Computed values

r²SCAN+rVV10 run on spinel MgIn2S4, (310) surface finished: E_surf = 0.72 J m⁻²
r2SCAN meta-GGA run on tetragonal PbTiO3, (102) surface finished: E_surf = 0.84 J m⁻²
r2SCAN meta-GGA run on Cu16Sb2Si7Se23 (P1), (010) surface (remark: may be polar) finished: E_surf = 0.34 J m⁻²
r2SCAN meta-GGA run on ordered Hf1.5Ti0.5O3 (Cmm2), (101) surface finished: E_surf = 1.65 J m⁻²
r²SCAN+rVV10 run on Bi2SeCl (R-3m), (0001) surface finished: E_surf = 0.11 J m⁻²
r2SCAN meta-GGA run on TiFeSb (P4_2/mmc), (114) surface finished: E_surf = 1.36 J m⁻²
r2SCAN meta-GGA run on V3GaC2 (P6_3/mmc), (0001) surface finished: E_surf = 2.40 J m⁻²
r2SCAN meta-GGA run on CuMnS2 (Cm), (110) surface finished: E_surf = 0.62 J m⁻²
r²SCAN+rVV10 run on Mg3SiTe (P6_3mc), (10-10) surface finished: E_surf = 0.65 J m⁻²
r2SCAN meta-GGA run on ScNbN (P4/nmm), (110) surface finished: E_surf = 1.55 J m⁻²
r2SCAN meta-GGA run on Na3La8CuNb4O24 (P-1), (10-1) surface finished: E_surf = 0.95 J m⁻²
r2SCAN meta-GGA run on V3Be2Si (Cmcm), (131) surface finished: E_surf = 3.00 J m⁻²
r2SCAN meta-GGA run on BiAsO3 (P2_12_12_1), (110) surface finished: E_surf = 0.35 J m⁻²
r2SCAN meta-GGA run on Fe2MnSi (P42/mmc), (001) surface finished: E_surf = 1.74 J m⁻²
r2SCAN meta-GGA run on SrPd2As2 (I4/mmm), (103) surface finished: E_surf = 0.62 J m⁻²
r²SCAN+rVV10 run on VMo2N5 (Cmcm), (011) surface finished: E_surf = 0.88 J m⁻²
r²SCAN+rVV10 run on Ga2GeTe2 (P-3m1), (10-18) surface finished: E_surf = 0.66 J m⁻²
r²SCAN+U+rVV10 run on Fe2Cr3O12 (P2_1/c), (010) surface finished: E_surf = 0.68 J m⁻²
r2SCAN meta-GGA run on Li2CuPSe4 (I-4), (101) surface finished: E_surf = 0.31 J m⁻²
r2SCAN meta-GGA run on TiVB3 (Cmcm), (010) surface finished: E_surf = 3.98 J m⁻²
r2SCAN meta-GGA run on Al3O4(OH) (Cc), (010) surface finished: E_surf = 2.00 J m⁻²
r²SCAN+rVV10 run on ScGaS3 (P31c), (10-11) surface (remark: perhaps lowered by a distortion) finished: E_surf = 0.91 J m⁻²
r2SCAN meta-GGA run on LuHf2Pt3Sn2Bi (Cmc21), (310) surface finished: E_surf = 1.32 J m⁻²
r2SCAN meta-GGA run on AgCr2F7 (P-1), (011) surface (remark: may be polar) finished: E_surf = 0.70 J m⁻²
r²SCAN+rVV10 run on ordered Cd0.5Zn0.5Te (Pna2_1), (100) surface finished: E_surf = 0.36 J m⁻²
r2SCAN meta-GGA run on Zr7C4N2S2 (P-3m1), (0001) surface finished: E_surf = 0.06 J m⁻²
r²SCAN+rVV10 run on chalcopyrite BeSiSb2 (I-42d), (213) surface (remark: may be polar) finished: E_surf = 1.07 J m⁻²
r2SCAN meta-GGA run on Sc4SbO4(AsO4)3 (P-4m2), (112) surface finished: E_surf = 1.37 J m⁻²
r²SCAN+rVV10 run on Cs2GeCl4 (C2/m), (111) surface finished: E_surf = 0.23 J m⁻²
r2SCAN meta-GGA run on Ca3Ga3SbSi2O14 (P321), (11-21) surface (remark: may be polar) finished: E_surf = 1.25 J m⁻²
r2SCAN meta-GGA run on BeB10C4 (C2), (11-2) surface (remark: may be polar) finished: E_surf = 2.51 J m⁻²
r2SCAN meta-GGA run on CrFe2 (P-3m1), (0001) surface finished: E_surf = 2.46 J m⁻²